With HSE06, we obtain for a substitutional Mg impurity at the In site in bixbyite In2O3 (charge +1, spin 1, on the In site with 6 O at a mean 2.19 Å, about C1 symmetry, nucleus: In with 5 O at 2.08 to 2.20 Å, 2.53 Å from the atom with the most spin) (remark: a lower, rearranged state exists; the isotropic part lacks core polarization) an isotropic part of the ¹¹⁵In hyperfine interaction of -132 MHz and an axial component of the ¹¹⁵In hyperfine tensor, (A∥ − a_iso)/2 of 1.35 MHz.